| Formula | Space group | System | Method | Remark | Result | measured |
|---|---|---|---|---|---|---|
| K$_5$Cu$_3$O$_4$ | No. 4 | - | r²SCAN+U | - | magnetic moment per atom 0.0 Bohr magnetons per atom | - |
| KTaSi2O7 | P4bm | gap: own, wavelength: 589, thickness: 500 | r²SCAN with independent particles and r²SCAN's gap | - | spread in the absorption edge across light polarizations 0.31 eV; abs. coeff. (589 nm) 0.00 per μm; theoretical maximum solar cell efficiency for a film 500 nm thick 0.0 %; ε$_∞$ (IPA) 3.08; V$_d$ 29.8 | - |
| SiAs$_2$Se$_4$ | No. 10 | no spin | rev-vdW-DF2 | - | V/N 26 Å³/atom | - |
| ordered Ga$_{0.25}$Al$_{0.75}$N | No. 6 | - | r2SCAN meta-GGA | - | lattice thermal conductivity along the a axis at 300 K from the Boltzmann transport equation with r2SCAN 123.19 W m⁻¹ K⁻¹; lattice thermal conductivity along the b axis at 300 K (BTE, r2SCAN) 174.74 W m⁻¹ K⁻¹; κ$_{ph}$ ∥ c (300 K, BTE, r2SCAN) 130.70 W m⁻¹ K⁻¹; phonon MFP at 50% of cumulative κ$_L$ at 300 K from the Boltzmann transport equation with r2SCAN 519.1 nm; isotropic average of the lattice thermal conductivity tensor at 300 K without isotopic disorder (phonon Boltzmann equation, r2SCAN meta-GGA) 148.45 W m⁻¹ K⁻¹; four-phonon (4ph) share of scattering among the phonons responsible for heat transport at 300 K from the Peierls–Boltzmann equation in r2SCAN 2.0 % | - |
| PdF2-type nickelous fluoride | No. 205 | - | HSE06 hybrid DFT | - | calculated smallest direct gap 5.94 eV | NiF2 (P42/mnm): band gap 9.0 eV |
| Li$_2$PdC$_6$ | No. 166 | - | HSE06 hybrid DFT | - | electronic contribution to the dielectric constant 3.83; frequency of the lowest-lying optic mode at the zone centre 178 cm^-1; maximum zone-center phonon frequency with LO-TO splitting 2142 cm^-1 | - |
| In$_2$Sn(01-13) surface | No. 164 | - | r²SCAN+rVV10 | perhaps lowered by a distortion | surface energy 0.5 J m-2 | - |
| K$_6$AlO$_3$ | No. 2 | - | r2SCAN meta-GGA | - | theoretical density 1.30 g cm⁻³; formation energy with respect to competing phases 50 meV/atom; atomisation energy per atom 3.19 eV per atom; density of states at the Fermi level 0.29 per eV per atom | - |
| Na3NbO4 | C2/c | - | r²SCAN+rVV10 | - | ΔE$_f$ -2.5 eV per atom | - |
| Nb$_4$CAs$_3$ | No. 194 | spin-orbit: if heavy | linear response in r²SCAN | - | electron-phonon coupling strength 0.24 | - |
| Li2Zn4O5 | Pnnm | - | r2SCAN meta-GGA | - | theoretical density 4.92 g cm⁻³; formation energy with respect to competing phases 12 meV/atom; atomisation energy per atom 3.84 eV per atom | - |
| silver indium ditelluride (AgInTe$_2$) | No. 122 | temperature: 600, bands: hse06, carriers: holes, doping: 19 | r²SCAN's bands fitted to HSE06's (with spin-orbit coupling) | - | HSE06 band gap of the underlying bands, including spin–orbit coupling 0.75 eV | - |
| Ti3TaFe2NiIrAs4 | Pmm2 | - | r²SCAN, of the electrons alone, at long wavelengths | - | n 4.387; birefringence Δn 0.077 | - |
| ordered Fe$_7$Ga$_{0.5}$Al$_{0.5}$ | No. 65 | - | r2SCAN meta-GGA | - | largest atom-resolved magnetic moment 2.85 μB; μ$_{0M}$ 2.20 T; absolute DOS spin polarization at E$_F$ 38 %; energy gain of the FM state over the most stable alternative spin configuration 53 meV per magnetic atom | - |
| SeCl2 | P212121 | (112) surface | r²SCAN+D4 | may be polar | surface energy 0.1 J m-2 | - |
| K$_2$Hf$_3$O$_6$(O$_2$) | No. 2 | - | r²SCAN0 | - | calculated band-gap energy 7.0 eV | - |
| Mg$_2$AlSbN$_4$(110) surface | No. 82 | - | r2SCAN meta-GGA | - | ionization energy 3.9 eV | - |
| Be$_5$GeAs$_2$Se$_4$ | No. 115 | - | DD-RSH-CAM with spin-orbit coupling | - | calculated bandgap difference (lowest direct − fundamental, DD-RSH-CAM) 0.06 eV | - |
| LiAgSn$_2$Si$_3$As$_6$ | No. 23 | - | r²SCAN+rVV10 | - | bulk elastic modulus 38 GPa | - |
| TlPdF$_5$(100) surface | No. 19 | - | r2SCAN meta-GGA | - | ionization energy 7.6 eV | - |
| Nb$_2$O$_3$F$_3$ | No. 15 | - | r²SCAN+rVV10 | - | intraband plasma frequency maximised over crystal directions 3.52 eV | - |
| Cd$_3$Ga$_2$As$_2$Se$_2$S | No. 44 | - | DD-r²SCANH with spin-orbit coupling | - | calculated band-gap energy 1.4 eV | - |
| Y$_2$SnS$_5$ | No. 44 | - | r2SCAN meta-GGA | - | modulus of rigidity 23 GPa; Young's modulus (Y) 58 GPa | - |
| ZrNb2C3 | C2/m | - | r2SCAN meta-GGA | - | theoretical density 7.35 g cm⁻³; formation energy with respect to competing phases 7 meV/atom; atomisation energy per atom 7.66 eV per atom; density of states at the Fermi level 0.29 per eV per atom | - |